Simulation summary

Crystal	System	Theory	Remark	Result
the reaction Ir(acac)3* → Ir(CH3C(O)CC(CH3)O)(acac)2* + H* on Ir(211) precovered with 2.2 B per nm²	1.82 nm² cell, acac: acetylacetonate	harmonic transition-state theory on optB88-vdW//rev-vdW-DF2	the same calculation in rev-vdW-DF2 missed its lab check on clean surfaces' barriers; may be too fast, as any rise to the separated fragments isn't counted	log10 k$_{f}$(200 °C) in s⁻¹ 3.0; log10 k$_{f}$(300 °C) in s⁻¹ 4.8; log10 k$_{f}$(400 °C) in s⁻¹ 6.1; reactive sticking coefficient at 300 °C (log10) 0.0
HCOOH* dissociating to COOH* + H* on Ru(0001) at 1.3 chd/nm²	1.59 nm² cell, chd: 1,3-cyclohexadiene	harmonic transition-state theory on r2SCAN+rVV10//rev-vdW-DF2	the same calculation in rev-vdW-DF2 missed its lab check on clean surfaces' barriers; the search may have missed a lower arrangement of the layer	log10 k$_{f}$(200 °C) in s⁻¹ 13.0; log10 k$_{f}$(300 °C) in s⁻¹ 13.1; log10 k$_{f}$(400 °C) in s⁻¹ 13.0; log10 of the reverse rate coefficient in s⁻¹ per surface site at 300 °C, for unit coverages of the reacting species 4.8